Computed values

At the HSE06 on r2SCAN geometries level, an In atom (bonded to 5 O; to 6 O without the defect; 2.81 Å from the defect) at an O vacancy holding one H (charge -1; as H on metal; the missing O was bonded to 1 In, 1 Ga and 1 Zn; nearest metals In at 1.5 Å, Ga at 1.6 Å, Ga at 2.6 Å, Ga at 3.5 Å and Ga at 3.6 Å) in amorphous InGaZnO₄ (remark: such values missed their lab check, which had only other elements; a learned potential made the glass; the structure isn't a minimum in HSE06; metals trap two of the electrons, and in HSE06 such forms are almost never as stable as charge +1) shows a quadrupole coupling C_Q of ¹¹⁵In of 327 MHz.